First-principles data

cubic Ta-W-Mo compound TaWMo$_{2}$ [Fm-3m, no. 225]; PBEsol; formation energy per atom: -0.14 eV/atom
rhombohedral LiO$_{3}$Br [R3m, no. 160]; LAK; formation energy per atom: -0.69 eV/atom [experiment: LiO3Br (phase not stated): formation enthalpy -356.4 kJ/mol (single crystal, 298 K)]
trigonal tantalum vanadium carbide TaVC$_{2}$ [P-3m1, no. 164]; LDA+SOC; formation energy per atom: -0.21 eV/atom
ZrPt3 [P63/mmc]; PBEsol; formation energy per atom: -1.05 eV/atom
hexagonal Cu-Ag-Sn compound Cu$_{2}$AgSn [P-6m2, no. 187]; r2SCAN+rVV10+SOC; formation energy per atom: 0.22 eV/atom
cubic Cs$_{2}$GeH$_{6}$ [Fm-3m, no. 225]; r2SCAN; formation energy per atom: -0.13 eV/atom
cubic ordered SnSb$_{0.25}$As$_{0.75}$ [Pm-3m, no. 221]; PBE; formation energy per atom: -0.01 eV/atom
WMo2 [I4/mmm]; PET-MAD-S 1.6 (machine-learned potential); formation energy per atom: -0.01 eV/atom
cubic ordered AlAs$_{0.25}$P$_{0.75}$ [P-43m, no. 215]; LDA; formation energy per atom: -0.56 eV/atom
tetragonal Ti-Al-Ru compound TiAlRu$_{2}$ [P4/mmm, no. 123]; r2SCAN; formation energy per atom: -0.83 eV/atom
hexagonal titanium tungsten nitride TiWN$_{2}$ [P-6m2, no. 187]; PET-OMat-S (machine-learned potential); formation energy per atom: -1.07 eV/atom
cubic Ru-Cu-Al compound RuCu$_{2}$Al [F-43m, no. 216]; PBEsol; formation energy per atom: -0.14 eV/atom